{"compound": "AgTaZn2", "space_group": "P4mm, #99", "method": "LDA", "near-Fermi-level density of states (DOS, window half-width ≈ 0.2 eV) [states/eV per atom]": 0.319, "Fermi velocity averaged over the Fermi surface [10⁵ m/s]": 6.942}